DFT results

Mo7V5 (space group C2/m)
functional: PBEsol+DMFT
largest lasting moment of a d shell in the paramagnet: 0.129 μB
largest instantaneous moment of a d shell: 1.861 μB
mass enhancement of the quasiparticles: 1.171

Cu2Ir5 (space group Immm)
functional: r2SCAN
volume: 13.5 Å³/atom